Computed values

| crystal | space group | case | experiment | functional | remark | calculated Eg^dir [eV] |
|---|---|---|---|---|---|---|
| AgMnO4 | P21/c | (010) surface, 4.2 Å film | - | r²SCAN | - | 1.503 |
| NaTlO2 | I41/amd | (101) surface, 8.5 Å film | - | HSE | - | 2.378 |
| SrLa2SnO6 | P21/c | (001) surface, 9.0 Å film | - | HSE | - | 3.474 |
| ZrTl2Br6 | C2/m | (110) face, 11.9 Å film | - | HSE | doubtful: the cells may differ in a second way, such as a distortion that only some of them made, so their differences needn't come from the stated change | 3.844 |
| Ag4SiO4 (silver orthosilicate) | P42/n | (001) face, 7.0 Å film | - | HSE | - | 1.397 |
| ReMo3TaS10 | Cm | two-dimensional crystal, 1 layer | - | HSE06+D3(BJ) | - | 1.335 |
| AsP3 | Pm | two-dimensional crystal, 3 layers | - | HSE12 | - | 1.654 |
| SnO2 (tin(IV) oxide) | Pnma | (001) face, 11.3 Å film | bulk SnO2 (P42/mnm): band gap = 3.6 eV (bulk) | HSE | - | 3.302 |